Simulation summary

Crystal  Symmetry  Method  Remark  Result
(10-12) MoVCa2N4 surface  P63/mmc  DFT-r2SCAN  -  surface energy 1.57 J/m2
AlNi4PSe4  R3m  r2SCAN+rVV10  -  volume 17.2 Å³/atom
SnOS  I4/m  r2SCAN+rVV10  -  formation energy -1.16 eV/atom
Cr4Sb2P3  C2/m  r2SCAN+rVV10  -  volume 17.7 Å³/atom
Nb5Se4  I4/m  r2SCAN+DMFT at 600 K with a fixed double counting  -  magnetic ions' share of the states at the poorer edge of the gap by DMFT, taken as 0 if there is no gap or a wide band sets it 0.00 %
AuRuF7  Pnma  r2SCAN+rVV10  -  formation energy -1.63 eV/atom
ZrCr2MgTe5  C2/m  r2SCAN+rVV10  the magnetic order is undecided  largest atomic moment 3.78 μB; magnetisation 0.26 T; size of the spin polarisation at Fermi level 58 %; lead of parallel spins over the best other order -1 meV per magnetic atom
NbIn2O5  Pc  DFT-r2SCAN  -  volume 14.2 Å³/atom
VHfAlO6  P21/c  DFT-r2SCAN  -  volume 13.2 Å³/atom
VHfMgN3  C2/m  DFT-r2SCAN  -  density 7.91 g/cm³; energy above competing phases 66 meV/atom; cohesive energy 6.02 eV/atom; states at Fermi level 0.07 per eV per atom
CuMoCa2  P4/nmm  DFT-r2SCAN  -  formation energy 0.26 eV/atom
In2CoCuSe5  P1  r2SCAN+rVV10  -  density 5.98 g/cm³; energy above competing phases 47 meV/atom; cohesive energy 3.59 eV/atom; states at Fermi level 0.19 per eV per atom
Tc2NbSb  Fm-3m  DFT-r2SCAN  -  shear modulus 109 GPa; Young's modulus 285 GPa
Co2Al2S5  Pc  r2SCAN+rVV10  -  volume 18.8 Å³/atom
YV5Co3  Pmma  DFT-r2SCAN  -  density 6.69 g/cm³; energy above competing phases 68 meV/atom; cohesive energy 4.71 eV/atom; states at Fermi level 0.64 per eV per atom
Al4Fe5  I4/mmm  DFT-r2SCAN  -  bulk modulus 137 GPa